Hf3Co2Li3 intermetallic in P-62m by GGA-PBEsol → DOS near EF (about ±0.2 eV) 0.778 states/eV per atom
BiSb3P4O4 in P1 by B3PW91 → calculated band gap 1.4 eV
HfZrSe2Te2 in P-3m1, +1% biaxial strain in the (0001) plane, other dimensions held by HSE06+D3(BJ) → calculated band gap 0.3 eV
PtAl5 intermetallic in P-3m1 by MS-PBEl → mean atomic volume 16 Å^3/atom
NbSn2S6 in C2/m, -3% uniaxial strain along [001] by r2SCAN+D3(BJ) → cell length a 13.47 angstrom, cell parameter along the b axis 3.563 angstrom, cell length c 8.445 angstrom, crystallographic density Dx 4.383 g/cc, avg. NN distance rNN 2.504 angstrom, distance from niobium to the closest atom in its first coordination shell 2.468 angstrom
Pt5Se6Te4 in P-3m1 by rVV10 → mean atomic volume 24 Å^3/atom
Pd5AuIn4 intermetallic in P4/mmm, +2% biaxial strain in the (100) plane by MACE-MPA-0 (machine-learned potential) → mean atomic volume 18 Å^3/atom
ZrSiS4 in I41/amd, at 4 GPa by MS-B86bl → calculated smallest valence-to-conduction band gap at the same k-point 2.127 eV
sodium scandium tin oxide (NaScSn2O6) in P4/mmm by r²SCAN → hole eff. mass (directional harmonic avg.) 1.527 m₀
Na2Ba2UO2S4 in P-1, +3% biaxial strain in the (001) plane by rSCAN → calculated smallest valence-to-conduction band gap at the same k-point 1.462 eV
NaSrTiNbO6 in F-43m by GGA-PBEsol → electron effective mass 0.46 m₀
Zr5CdPb3 in P63/mcm, -0.5% biaxial strain in the (0001) plane by MACE-MPA-0 (machine-learned potential) → mean atomic volume 23 Å^3/atom
cesium tantalum oxide (Cs3TaO4) in I-42m by HSE → mean atomic volume 28 Å^3/atom
lanthanum vanadium oxide (LaV2O6) in C2/m by vdW-DF → magnetic moment per atom 0.1 μB per atom
Pb4S2SeTe in R3m, R3m order with 10% unlike pairs by SevenNet-0 (machine-learned potential) → E_f -0.5 eV atom⁻¹
CaIrO3-type ferric oxide by r²SCAN → cell length a 2.836 angstrom, cell parameter along the b axis 9.402 angstrom, cell length c 7.198 angstrom, crystallographic density Dx 5.527 g/cc, avg. NN distance rNN 2.007 angstrom, distance from iron to the closest atom in its first coordination shell 2.002 angstrom; vs measured: Fe2O3 (hematite, R-3c): density 5200 kg/m³, or 5.2 g/cm³ (293 K)
Sr5Cd in P4/mmm by r2SCAN+D3(BJ)-ATM → DOS near EF (about ±0.2 eV) 1.158 states/eV per atom
Tl2GeClBr5 in I4mm by TASK → calculated band gap 1.9 eV
Cd6S2Se3Te in Cm, +0.8% biaxial strain in the (001) plane by Stillinger-Weber (force field) → strain energy per atom 1.099 meV/atom, avg. in-plane stress (+ = tension) 0.796 GPa
zirconium tin sulfide (Zr2SnS6) in P-3m1 by AK13 → calculated band gap 1.8 eV
Cd2Y4Au4ZnAgIn6 in Imm2 by HSE → E_f -0.5 eV atom⁻¹
C18Br2F10N2S2 in P21/c by HSE06+D3 → calculated band gap 3.2 eV
Ga2CrTeO8 in Cmmm, -1.2% biaxial strain in the (001) plane by SevenNet-0 (machine-learned potential) → strain energy per atom 2.557 meV/atom, avg. in-plane stress (+ = tension) -3.232 GPa
titanium hafnium vanadium oxide (TiHf2VO8) in C222, on the lattice of TiHf2NbO8 by HSEsol → largest on-site spin moment 0.900 Bohr magnetons